Simulation summary

compound; space group; case; method; result; experimental value
L12 Fe3Pt; Pm-3m; -1.2% biaxial strain in the (110) plane; LDA; "electronic DOS in a window of about ±0.2 eV centered on the Fermi energy 1.296 states/eV per atom; average Fermi velocity 2.816 10⁵ m/s; spin polarisation in the vicinity of the Fermi level -40.29 %; largest local spin magnetic moment μ_spin 2.586 μ_B"; unstrained Fe3Pt (Cu3Au type, Pm-3m): ordered moment 2.7 μB (for Fe, 4.2 K, atomically ordered)
Mg4Rh3Ni; R-3m; -; optB88-vdW; electronic DOS in a window of about ±0.2 eV centered on the Fermi energy 0.501 states/eV per atom; -
In2Al2N2PAs; Pmm2; biaxially strained by -1% in the (100) plane; r2SCAN+D4; electronic DOS in a window of about ±0.2 eV centered on the Fermi energy 0.160 states/eV per atom; -
Al4Ni3Fe; P4/mmm; biaxially strained by +2.4% in the (100) plane; PBEsol; "electronic DOS in a window of about ±0.2 eV centered on the Fermi energy 0.608 states/eV per atom; energy relative to the unstrained structure 10.85 meV/atom; average in-plane stress (tensile positive) 5.871 GPa"; -
Cr5Ti; C2/m; biaxially strained by -1.6% in the (010) plane; r²SCAN; "electronic DOS in a window of about ±0.2 eV centered on the Fermi energy 0.619 states/eV per atom; energy relative to the unstrained structure 6.875 meV/atom; average in-plane stress (tensile positive) -5.628 GPa"; -
PdTa2; P4/nmm; -; HSEsol+SOC; electronic DOS in a window of about ±0.2 eV centered on the Fermi energy 0.644 states/eV per atom; -
ZnIrTiMg; F-43m; -; HSE06; "electronic DOS in a window of about ±0.2 eV centered on the Fermi energy 0.578 states/eV per atom; average Fermi velocity 4.275 10⁵ m/s"; -
Zr2CdN; R-3m; -; MS-PBEl; "electronic DOS in a window of about ±0.2 eV centered on the Fermi energy 0.486 states/eV per atom; average Fermi velocity 4.196 10⁵ m/s"; -
Pt3NiTa6; Amm2; -; mBEEF; electronic DOS in a window of about ±0.2 eV centered on the Fermi energy 0.720 states/eV per atom; -
Bi2O2Te; I4/mmm; +3% [001] uniaxial strain, lateral dimensions fixed; r2SCAN+D3(BJ); "electronic DOS in a window of about ±0.2 eV centered on the Fermi energy 0.046 states/eV per atom; energy relative to the unstrained structure 5.969 meV/atom; uniaxial stress σ (positive in tension) 3.105 GPa"; -
GaPt2CaGe; I4mm; -; PBEsol; "electronic DOS in a window of about ±0.2 eV centered on the Fermi energy 0.492 states/eV per atom; ħω_p (directional average) 4.381 eV; basal-plane Drude plasma energy ħω_p 4.211 eV; intraband plasma frequency ωp (E ∥ c) 4.702 eV; ρ0λ averaged over transport directions 15.06 10⁻¹⁶ Ω m²; ab-plane ρ × λ 14.66 10⁻¹⁶ Ω m²"; -
Pt5Al3; Cmmm; -; r²SCAN; "electronic DOS in a window of about ±0.2 eV centered on the Fermi energy 0.300 states/eV per atom; arithmetic mean of the Voigt and Reuss shear moduli 82.18 GPa; E_VRH 219.8 GPa; ν_VRH 0.338; longitudinal sound velocity vl (polycrystalline) 4.716 km/s; vt (polycrystal) 2.336 km/s"; -
CdSiN2; R-3m; in the CdCN2 lattice; r²SCAN; electronic DOS in a window of about ±0.2 eV centered on the Fermi energy 0.142 states/eV per atom; -
Zr3NbC2N2; Cmmm; in the HfZr3C2N2 lattice; HSE06; electronic DOS in a window of about ±0.2 eV centered on the Fermi energy 0.285 states/eV per atom; -
HfTi2; P-62m; on the lattice of HfZr2; WC; electronic DOS in a window of about ±0.2 eV centered on the Fermi energy 1.320 states/eV per atom; -
ZrHfCN; I4_1md; -; BLYP; electronic DOS in a window of about ±0.2 eV centered on the Fermi energy 0.238 states/eV per atom; -